Q: What does HSE12s give for AsTi in P-6m2, hexagonal?
A: The net moment is 0.5 μB per atom.

Task: estimate the r²SCAN result for cubic Al₃Zr (at the lattice parameters of ZrPt₃).
Answer: lowest optical phonon at the zone centre (negative if imaginary) 236.1 cm⁻¹

Q: What does r²SCAN give for BeMg₃Te₄ in P-43m, cubic?
A: The volume is 31 Å³ per atom.

Q: What does SCAN give for NiCu2Ag2 in Cm (remark: doubtful: it includes the strain energy of another functional's geometry)?
A: The energy of formation is 0.2 eV per atom.

Q: What does BEEF-vdW give for AlFeO₂Sr₆ in Fm-3m, cubic (ε_[111] = -1.5%, uniaxial) (remark: doubtful)?
A: The volume is 28 Å³ per atom.

Task: estimate the HISS result for BNi in Cmcm, orthorhombic (ε_[010] = -4.5%, uniaxial).
Answer: density of states within about 0.2 eV of the Fermi level 0.176 states/eV per atom, mean Fermi velocity 7.103 10⁵ m/s, energy relative to the unstrained cell 22.02 meV/atom and uniaxial stress, positive in tension -21.13 GPa

Task: estimate the WC result for Pb₂Si₃Sn₃ in P3m1, trigonal.
Answer: volume 31 Å³ per atom

Task: estimate the GGA-PBEsol result for Li₆S₂Se in I4/mmm, tetragonal (-1.5% equibiaxial strain in (001)).
Answer: static permittivity 7

Task: estimate the r²SCAN result for NbTa2Mo5 in I4/mmm.
Answer: density 11.82 g/cm³, mean distance to the nearest neighbour 2.773 Å, lattice constant a 6.403 Å, lattice constant c 6.403 Å and mean distance from the Ta site to its 8 nearest neighbours 2.773 Å

Task: estimate the M06-SX result for Ga₂In₂P₃Sb in Cmm2, orthorhombic.
Answer: calculated band gap 0.8 eV

Task: estimate the PET-OMAD-S (machine-learned potential) result for CuHgInTe₃ in Cm, monoclinic.
Answer: shear modulus (Hill average) 15.51 GPa, Young's modulus (Hill average) 41.74 GPa, Poisson's ratio (Hill average) 0.346, longitudinal speed of sound in a polycrystal 3.125 km/s, transverse speed of sound in a polycrystal 1.517 km/s and elastic Debye temperature 161.1 K

Task: estimate the Stillinger-Weber (force field) result for Hg₂SSe₄Zn₃ in R3m, rhombohedral (+3.6% equibiaxial strain in (11-20)) (remark: without LO-TO splitting).
Answer: top optical phonon 394 cm⁻¹

Task: estimate the SevenNet-0 (machine-learned potential) result for Mo3Rh in Pm-3n.
Answer: longitudinal speed of sound in a polycrystal 5.992 km/s, transverse speed of sound in a polycrystal 2.615 km/s and elastic Debye temperature 352.5 K

Task: estimate the r²SCAN result for Ga6P3As2Sb in Pmm2.
Answer: lowest optical phonon at the zone centre (negative if imaginary) 51.74 cm⁻¹, mean lattice thermal conductivity at 300 K 26.33 W/(m K) and mean lattice thermal conductivity at 300 K with a single isotope of each element 27.01 W/(m K)

Task: estimate the HSE result for AuBiCa₂ in Fm-3m, cubic (-2.25% equibiaxial strain in (001)).
Answer: energy relative to the unstrained cell 9.595 meV/atom and mean in-plane stress, positive in tension -2.548 GPa

Q: What does B3LYP give for CdZnSeTe in P3m1 (-4.5% biaxial strain in the (0001) plane)?
A: The calculated band gap is 1.1 eV.

Q: What does HSE give for Cu₂KNbS₄ in Ama2, orthorhombic?
A: The energy of formation is -1.0 eV per atom.

Q: What does GGA-PBEsol give for OsPt5 in Cmmm?
A: The density of states within about 0.2 eV of the Fermi level is 1.292 states/eV per atom, the shear modulus (Hill average) is 112.4 GPa, the Young's modulus (Hill average) is 300.4 GPa, the Poisson's ratio (Hill average) is 0.337, the longitudinal speed of sound in a polycrystal is 4.583 km/s and the transverse speed of sound in a polycrystal is 2.273 km/s.

Task: estimate the HSEsol result for GaIn₃Sb₄ in P-4m2, tetragonal.
Answer: calculated smallest direct gap 0.383 eV, hole mass (harmonic mean over directions) 0.057 m_e, shear modulus (Hill average) 26.74 GPa, Young's modulus (Hill average) 68.18 GPa, elastic constant C11 90.70 GPa and elastic constant C12 21.80 GPa

Q: What does SevenNet-0 (machine-learned potential) give for Ga7AlN5As3 in P3m1 (-1.5% biaxial strain in the (0001) plane)?
A: The volume is 16 Å³ per atom.

Q: What does BEEF-vdW give for Bi₂GaInS₂ in Cm, monoclinic?
A: The mean electron mass is 0.18 electron masses.

Q: What does GGA-PBEsol give for HfTiAu in P4/nmm?
A: The density of states within about 0.2 eV of the Fermi level is 0.429 states/eV per atom, the shear modulus (Hill average) is 58.30 GPa, the Young's modulus (Hill average) is 154.4 GPa, the elastic constant C11 is 221.6 GPa, the elastic constant C12 is 90.76 GPa and the elastic constant C13 is 126.2 GPa.

Q: What does GGA-PBEsol give for MgNa₂Se₄Sn in I-4, tetragonal (remark: without LO-TO splitting)?
A: The top optical phonon is 300 cm⁻¹.

Task: estimate the rev-vdW-DF2 result for Li₃Tl in Fm-3m, cubic.
Answer: lowest optical phonon at the zone centre (negative if imaginary) 182.5 cm⁻¹